DFT results

We ran transition-state theory on HSE06-D3(BJ)//r2SCAN+rVV10 on the reaction [C7H5O2]* + MoCl5 → Cl* + [C7H5O2]MoCl4* at a full inhibitor layer of benzoic acid (bound by PhCOOH + OH* → C7H5O2* + H2O; 4.5 per nm²) on non-crystalline Al2O3 with 7.2 surface OH groups per square nanometer (10 Pa gas pressure, 1.11 nm² cell) (remark: not checked against measurements; from a constrained structure, not a true saddle; one patch of a glass that a learned potential made; the slab has a lower form; with estimated vibrations) and found that its log10 γ (γ = reaction probability per collision) at 400 °C is -33.2. When the reaction [C4H9S]* + MoCl5 → Cl* + [C4H9S]MoCl4 at a full inhibitor layer of butanethiol (bound by BuSH → C4H9S* + ½ H2; 5.4 per nm²) on bare Pt(111) surface (10 Pa gas pressure, 1.67 nm² cell) is calculated with transition-state theory on rev-vdW-DF2//r2SCAN+rVV10 (remark: not checked against measurements; a lower path may exist; each molecule is taken to wait as the bound ion; from a constrained structure, not a true saddle; the top may be a constrained point on the way into the layer; with estimated vibrations), the log10 γ (γ = reaction probability per collision) at 400 °C is -15.3. When the reaction [C4H7O2]* + MoCl5 → Cl* + [C4H7O2]MoCl4* at a full inhibitor layer of butanoic acid (bound by nPrCOOH → C4H7O2* + ½ H2; 5.6 per nm²) on TiN (100), bare (10 Pa gas pressure, 1.78 nm² cell) is calculated with transition-state theory on optB88-vdW//r2SCAN+rVV10 (remark: not checked against measurements; each molecule is taken to wait as the bound ion; from a constrained structure, not a true saddle; with estimated vibrations), the log10 γ (γ = reaction probability per collision) at 400 °C is -22.5. We ran transition-state theory on optB88-vdW//r2SCAN+rVV10 on the reaction CoCp(CO)2 → Co(C5H5)(CO)* + CO (CoCp(CO)2 = dicarbonyl(cyclopentadienyl)cobalt) at a full inhibitor layer of (dimethylamino)trimethylsilane (bound by SiMe3(NMe2) + H* → SiC3H9* + C2H7N; 2.8 per nm²), less one molecule per cell, on non-crystalline SiO2 with 4.1 surface OH groups per square nanometer (10 Pa gas pressure, 1.45 nm² cell) (remark: not checked against measurements; no saddle was found; one patch of a glass that a learned potential made; the products lie above the transition state; the slab has a lower form; with estimated vibrations) and found that its log10 γ (γ = reaction probability per collision) at 250 °C is -17.3. When the reaction C2H3O2* + H2 → AcOH + H* at a full inhibitor layer of acetic acid (bound by AcOH + OH* → C2H3O2* + H2O; 3.8 per nm²) on disordered RuO2 on Ru(0001) with an OH density of 3.8 nm⁻² (ruthenium native-oxide model) (10 Pa gas pressure, 1.57 nm² cell) is calculated with transition-state theory on r2SCAN+rVV10 (remark: this method missed its lab check on layers' densities and losses; one patch of a glass that a learned potential made), the log10 γ (γ = reaction probability per collision) at 250 °C is -9.8. When the reaction MoCl5 → MoCl4* + Cl* at a full inhibitor layer of (3-aminopropyl)triethoxysilane (bound by APTES → SiC7H18NO2* + C2H5O*; 1.3 per nm²) on bare W(110) surface (10 Pa gas pressure, 1.48 nm² cell) is calculated with transition-state theory on optB88-vdW//r2SCAN+rVV10 (remark: not checked against measurements; from a constrained structure, not a true saddle; the reference layer relaxed to a lower form; with estimated vibrations), the log10 γ (γ = reaction probability per collision) at 400 °C is 0.0. We ran transition-state theory on optB88-vdW//r2SCAN+rVV10 on the reaction O-H* + Ru(EtCp)2 → O-Ru(EtCp)* + EtCpH (Ru(EtCp)2 = bis(ethylcyclopentadienyl)ruthenium) on hydroxylated rutile SnO2(110), with 4.7 terminal OH and 4.7 bridging OH per nm² (10 Pa gas pressure, 1.29 nm² cell) (remark: r2SCAN+rVV10 missed its lab check on sticking probabilities; sensitive to the slab's thickness) and found that its log10 γ (γ = reaction probability per collision) at 250 °C is -11.7. We ran transition-state theory on rev-vdW-DF2//r2SCAN+rVV10 on the reaction AlCl3 → AlCl* + Cl* + Cl* on bare Mo(110) (1.12 nm² cell, gas at 10 Pa) (remark: this method missed its lab check on sticking probabilities; an upper limit; no saddle was found) and found that its log10 γ (γ = reaction probability per collision) at 250 °C is 0.0. We ran transition-state theory on r2SCAN+rVV10 on the reaction [C6H5N]H* + MoCl5 → [C6H5N]MoCl4* + HCl at a full inhibitor layer of aniline (bound by aniline + OH* → C6H6N* + H2O; 4.9 per nm²) on hydroxylated wurtzite ZnO(0001) (5.6 bridging OH/nm²) (10 Pa gas pressure, 1.44 nm² cell) (remark: not checked against measurements; from a constrained structure, not a true saddle; the polar slab has an unscreened field; with estimated vibrations) and found that its log10 γ (γ = reaction probability per collision) at 400 °C is -29.1. When the reaction AlHMe2 → AlHMe* + Me* (AlHMe2 = hydridodimethylaluminium) on bare Ru(0001) (1.01 nm² cell, gas at 10 Pa) is calculated with transition-state theory on r2SCAN+rVV10 (remark: this method missed its lab check on sticking probabilities; an upper limit; no saddle was found), the log10 γ (γ = reaction probability per collision) at 250 °C is 0.0. When the reaction MoO2(acac)2 → C10H13MoO6* + H* (by C-H scission, on the surface's metal atoms; MoO2(acac)2 = bis(acetylacetonato)dioxomolybdenum) on uncovered cubic TaN(100) in a distorted form (10 Pa gas pressure, 1.54 nm² cell) is calculated with transition-state theory on r2SCAN+rVV10 (remark: this method missed its lab check on sticking probabilities; a structure isn't fully relaxed; crowded by its periodic images; its electronic state is in doubt; other bonds change too; the ideal slab's distortion is peculiar to this cell), the log10 γ (γ = reaction probability per collision) at 250 °C is 0.0. We ran transition-state theory on r2SCAN+rVV10 on the reaction MoO2Cl2 → MoO2Cl* + Cl* at a full inhibitor layer of (dimethylamino)trimethylsilane (bound by SiMe3(NMe2) → SiC4H12N* + CH3*; 1.1 per nm²) on bare WC(0001) with an outermost W layer (10 Pa gas pressure, 0.88 nm² cell) (remark: not checked against measurements; an upper limit; with estimated vibrations) and found that its log10 γ (γ = reaction probability per collision) at 400 °C is 0.0. When the reaction Mo(C6H6)2 → Mo(C6H6)* + C6H6 on wurtzite CoO(0001) with 5.7 bridging OH per nm² (a model of cobalt's native oxide) (1.40 nm² cell, gas at 10 Pa) is calculated with transition-state theory on r2SCAN+rVV10 (remark: this method missed its lab check on sticking probabilities; a lower path may exist; a structure isn't fully relaxed), the log10 γ (γ = reaction probability per collision) at 250 °C is -6.0. When the reaction [C5H7O2]* + Ru(cymene)(chd) → [C5H7O2]Ru(cymene)* + chd (Ru(cymene)(chd) = (1,3-cyclohexadiene)(p-cymene)ruthenium) at a full inhibitor layer of acetylacetone (enol) (bound by Hacac + NH2* → C5H7O2* + NH3; 3.4 per nm²), less one molecule per cell, on amorphous Si3N4 with surface densities of 4.3 NH2 and 4.3 NH per nm² (10 Pa gas pressure, 1.16 nm² cell) is calculated with transition-state theory on optB88-vdW//r2SCAN+rVV10 (remark: not checked against measurements; from a constrained structure, not a true saddle; its edge-sharing tetrahedra may be unusually reactive; one patch of a glass that a learned potential made; the products lie above the transition state; the slab has a lower form; with estimated vibrations), the log10 γ (γ = reaction probability per collision) at 250 °C is -18.7. When the reaction [C6H6N]* + HfCp(OMe)3 → OMe* + [C6H6N]Hf(C5H5)(OMe)2 (HfCp(OMe)3 = (cyclopentadienyl)trimethoxohafnium) at a full inhibitor layer of aniline (bound by aniline → C6H6N* + ½ H2; 5.4 per nm²) on bare Cu(111) surface (10 Pa gas pressure, 1.48 nm² cell) is calculated with transition-state theory on r2SCAN+rVV10 (remark: not checked against measurements; a surface atom is drawn up, over an unknown barrier; no saddle was found; the products lie above the transition state; with estimated vibrations), the log10 γ (γ = reaction probability per collision) at 250 °C is -23.9. When the reaction N-H* + MoCl5 → N-MoCl4* + HCl on NH2/H-terminated Si(100)-(2×1) (one of each per dimer, all NH2 on the same side of the dimer row) (10 Pa gas pressure, 1.18 nm² cell) is calculated with transition-state theory on HSE06-D3(BJ)//r2SCAN+rVV10 (remark: r2SCAN+rVV10 missed its lab check on sticking probabilities; a higher saddle may lie on the way; the saddle covers only part of the step; the saddle may be that of another motion), the log10 γ (γ = reaction probability per collision) at 250 °C is 0.0.